DFT results

## tetragonal MgTa2Zr in P4mm
PET-MAD-S 1.6 (machine-learned potential) results
frequency of the lowest Γ-point optical mode (negative values denote imaginary frequencies): 72.40 cm-1